Simulation summary

Formula & Symmetry & Functional & Result \\
\hline
In$_3$Zn & R$\bar{3}$m & DFT-r2SCAN & Zn 3d orbital occupancy per atom 10; normalized first moment of the occupied Zn 3d projected density of states about E$_F$ -7.63 eV; In 5s orbital occupancy per atom 1.3; normalized first moment of the occupied In 5s projected density of states about E$_F$ -4.90 eV; In 5p orbital occupancy per atom 2.0; normalized first moment of the occupied In 5p projected density of states about E$_F$ -3.43 eV \\
CdMoO2(PO4) & #14 & r²SCAN+U & main component V$_{zz}$ of the EFG tensor at P 1.55 ×10²¹ V/m²; (V$_{xx}$ − V$_{yy}$)/V$_{zz}$ at the P site 0.57 \\
Y2TiMnSi2 & P-4m2 & DFT-r2SCAN & main component V$_{zz}$ of the EFG tensor at Mn 2.18 ×10²¹ V/m²; (V$_{xx}$ − V$_{yy}$)/V$_{zz}$ at the Mn site 0.00; Mn quadrupolar coupling magnitude 17.4 MHz; maximum manganese nuclear quadrupole resonance (NQR) frequency 5.21 MHz; main component V$_{zz}$ of the EFG tensor at Si -1.68 ×10²¹ V/m²; (V$_{xx}$ − V$_{yy}$)/V$_{zz}$ at the Si site 0.17 \\
RhTbSb & Pnma & DFT-r2SCAN & unscreened Drude plasma energy 3.69 eV; minimum unscreened plasma energy over polarizations 3.18 eV; energy of the lowest-lying plasmon 16.38 eV; α$_s$ (opaque sample) 54 %; T$_{vis}$ of a 10 nm film 34 %; hyperbolic bandwidth 0.00 eV \\